compound & functional & E − E$_{start}$ [eV] \\
\hline
Si: silicon with 1 As and 2 C added, and 2 Si removed, structure bd0814 & PBEsol & 0.13 \\